Simulation summary

| crystal | case | theory | remark | result |
|---|---|---|---|---|
| amorphous SiO2 film surface with an areal OH density of 4.1/nm² | reaction O-[C5H13O2Si]* + Hf(NMe2)4 → O-Hf(NMe2)3* + [C5H13O2Si]NMe2 (Hf(NMe2)4 = tetrakis(dimethylamido)hafnium) at a full inhibitor layer of trimethoxy(propyl)silane (bound by Si(nPr)(OMe)3 + H* → SiC5H13O2* + CH4O; 2.8 per nm²), less one molecule per cell,, A = 1.45 nm², P = 10 Pa | transition-state theory on optB88-vdW//r2SCAN+rVV10 | not checked against measurements; an unconfirmed saddle; one patch of a glass that a learned potential made; the slab has a lower form; with estimated vibrations | log10 of the rate constant from the adsorbed state in s⁻¹ at 250 °C -10.3 |
| amorphous Si3N4 with surface densities of 4.3 NH2 and 4.3 NH per nm² | reaction Ru(tmm)(CO)3 → Ru(tmm)(CO)2* + CO (Ru(tmm)(CO)3 = tricarbonyl(trimethylenemethane)ruthenium) at a full inhibitor layer of butanoic acid (bound by nPrCOOH + NH2* → C4H7O2* + NH3; 4.3 per nm²), less one molecule per cell,, A = 1.16 nm², P = 10 Pa | transition-state theory on ωB97M-V//r2SCAN+rVV10 | not checked against measurements; its edge-sharing tetrahedra may be unusually reactive; one patch of a glass that a learned potential made; the slab has a lower form; with estimated vibrations | log10 of the rate constant from the adsorbed state in s⁻¹ at 250 °C -5.8 |
| amorphous HfO2 film surface with an areal OH density of 6.7/nm² | reaction O-[C5H13O2Si]* + MoO2Cl2 → O-MoO2Cl* + [C5H13O2Si]Cl* at a full inhibitor layer of trimethoxy(propyl)silane (bound by Si(nPr)(OMe)3 + H* → SiC5H13O2* + CH4O; 2.5 per nm²), less one molecule per cell,, A = 1.19 nm², P = 10 Pa | transition-state theory on ωB97M-V//r2SCAN+rVV10 | not checked against measurements; one patch of a glass that a learned potential made; with estimated vibrations | log10 of the rate constant from the adsorbed state in s⁻¹ at 400 °C 1.9 |
| Ru(0001) (clean surface) | reaction HfCp(OMe)3 → Hf(C5H5)(OMe)2* + OMe* (HfCp(OMe)3 = (cyclopentadienyl)trimethoxohafnium) at a full inhibitor layer of bis(dimethylamino)dimethylsilane (bound by SiMe2(NMe2)2 → SiC6H17N2* + ½ H2; 1.9 per nm²), A = 1.57 nm², P = 10 Pa | transition-state theory on rev-vdW-DF2//r2SCAN+rVV10 | not checked against measurements; the inhibitors move aside, over an unknown barrier; with estimated vibrations | log10 of the rate constant from the adsorbed state in s⁻¹ at 250 °C -15.1 |
| W(110) (clean surface) | reaction toluidine → C7H8N* + H* (by N-H scission; toluidine = p-toluidine), A = 1.13 nm², P = 10 Pa | transition-state theory on optB88-vdW//r2SCAN+rVV10 | r2SCAN+rVV10 missed its lab check on sticking probabilities; with estimated vibrations | log10 of the rate constant from the adsorbed state in s⁻¹ at 250 °C 5.3 |
| amorphous Al2O3 film surface with an areal OH density of 7.2/nm² | reaction O-H* + Ru(tmm)(CO)3 → O-Ru(CO)3(tmm·H)* (Ru(tmm)(CO)3 = tricarbonyl(trimethylenemethane)ruthenium) at a full inhibitor layer of aniline (bound by aniline + OH* → C6H6N* + H2O; 4.5 per nm²), A = 1.11 nm², P = 10 Pa | transition-state theory on rev-vdW-DF2//r2SCAN+rVV10 | not checked against measurements; from a constrained structure, not a true saddle; one patch of a glass that a learned potential made; the slab has a lower form; with estimated vibrations | log10 of the rate constant from the adsorbed state in s⁻¹ at 250 °C -70.5 |